Computed values

mBEEF predicts that As2 Be1 Cs4 (R3̄m, #166) has an effective mass of electrons of 0.36 m₀.